LiYAuGa (space group F-43m) by DFT (LDA) -> volume 17.3 Å³ per atom
Ag₃CdPt₆ (space group Pm), +1.5% biaxial strain in the (010) plane by DFT-PBEsol (remark: doubtful) -> energy relative to the unstrained cell 7.684 meV/atom
ordered Mg₀.₅Zn₀.₅O (space group P4/nmm), at 8 GPa by DFT-HSE06 -> computed band gap 3.98 eV [experiment: Mg0.5Zn0.5O (alloy): band gap 4.5 eV (film, metastable solid solution)]
Bi₂O₂Se (space group I4/mmm), +2% biaxial strain in the (100) plane by DFT-HSE06 (remark: without LO-TO splitting) -> top optical phonon 430 cm⁻¹